DFT results

substrate-free ZrO2 film with a thickness of 8 cation layers, cut parallel to the (101) plane of the polar Pca21 crystal, polar axis ∥ c, 1 O removed and 1 NH put in instead at each surface of a 37 Å² cell
functional: r2SCAN+rVV10
remark: not checked against measurements; it may have no barrier to the lower form; only metastable
average bond length of nitrogen bonded to 4 cations within the film: 2.12 Å
mean q_Bader of N (4 cation neighbours, interior of the film): -1.66 e